First-principles data

With WC, we obtain for a neutral Sb vacancy defect (VSb) (site 4 of 6) in Ga₂AlSb₃ in Pm (24-atom supercell, referenced to the pure elements) (remark: doubtful: it includes the strain energy of another functional's geometry) a formation enthalpy of 2.74 eV.
Calculations on a neutral N vacancy defect (VN) (site 1 of 3) in Zr₆CN₃ in R3 (30-atom supercell, referenced to the pure elements) with DFT (PBE) yield a formation enthalpy of 3.51 eV.
Calculations on a neutral Ge vacancy defect (VGe) (site 2 of 2) in Ge₂SbAsTe₅ in P3m1 (36-atom supercell, referenced to the pure elements) with DFT-LDA (remark: doubtful: it includes the strain energy of another functional's geometry) yield a formation enthalpy of 0.65 eV.
Calculations on a neutral Zr-on-Hf antisite defect (ZrHf) in ordered Hf₀.₅Zr₀.₅O₂ in Pmmn (48-atom supercell, referenced to the pure elements) with DFT (PBEsol) (remark: doubtful) yield a formation enthalpy of -0.02 eV.
Calculations on a neutral Si-on-Ge antisite defect (SiGe) (next to 1 Ge and 3 Si) in ordered Ge₀.₇₅Si₀.₂₅ in P6₃mc (Ge-rich case, periodic cell with 32 atoms) with DFT (PBEsol) (remark: doubtful: it includes the strain energy of another functional's geometry) yield a formation enthalpy of -0.17 eV.
Calculations on a neutral Te vacancy (site 1 of 3) in SnGe3Te4 in Cm (24-atom cell, from the pure elements) with r2SCAN meta-GGA (remark: doubtful: it includes the strain energy of another functional's geometry) yield a formation enthalpy of 1.46 eV.
With MACE-MPA-0+D3(BJ) (machine-learned potential), we obtain for the neutral Sr self-interstitial (Srᵢ) in PbSb2O6-type SrSb₂O₆ (27-atom supercell, referenced to the pure elements) a formation enthalpy of -0.43 eV.
Calculations on the neutral Cd self-interstitial (Cdᵢ) in ordered Mg₀.₄Cd₀.₂Zn₀.₄O in Cm (30-atom supercell, referenced to the pure elements) with r2SCAN meta-GGA (remark: doubtful: a label or description may not fit the structure that was computed) yield a formation enthalpy of 2.65 eV.
Calculations on the neutral N self-interstitial (Nᵢ) in ordered In₀.₂Al₀.₈N in R3̄m (40-atom supercell, referenced to the pure elements) with DFT (PBEsol) yield a formation enthalpy of 4.43 eV.
Calculations on a neutral Cl vacancy defect (VCl) in cubic antiperovskite Li₃OCl (40-atom supercell, referenced to the pure elements) with DFT-LDA yield a formation enthalpy of 4.86 eV.
With DFT (PBE), we obtain for a neutral Hf vacancy defect (VHf) in HfPd₂ in I4/mmm (biaxially strained by +2.4% in the (001) plane, supercell of 27 atoms, palladium-rich) a formation enthalpy of 2.05 eV.
With DFT (PBEsol), we obtain for a neutral Sn vacancy defect (VSn) in Ti₂CSn MAX phase (32-atom supercell, referenced to the pure elements) (remark: doubtful: it includes the strain energy of another functional's geometry) a formation enthalpy of 1.88 eV.